crystal  case  method  remark  result
reaction Si2Cl6* → SiCl2SiCl3* + Cl* on Ni-terminated δ-Ni2Si(100) (axes b < a < c) precovered with 3.8 Cl per nm²  A = 1.05 nm²  rev-vdW-DF2  this method missed its lab check on clean surfaces' barriers; the layer rearranges into a higher form than its reference, and a lower one may exist; any barrier to entering the layer is left out; DFT didn't follow the whole path  apparent activation energy relative to the gas-phase reactant -0.67 eV
reaction Rh(CH2CHCHCH2)(Cp)* → Rh(CH2CHCCH2)(Cp)* + H* on Rh(111) precovered with 7.6 CO per nm²  A = 1.57 nm²  r2SCAN+rVV10//rev-vdW-DF2  the same calculation in rev-vdW-DF2 missed its lab check on clean surfaces' barriers; the slab's lower magnetic state isn't used  apparent activation energy relative to the gas-phase reactant -1.90 eV; change in transition-state energy from the clean surface, with both energies relative to the gas 0.79 eV